With r2SCAN meta-GGA, we obtain for Li2Mg2NiPtIn2 in P-4m2 an Im ε_inter at ħω = 3 eV of 8.2 and an Im ε_inter at ħω = 5 eV of 6.1.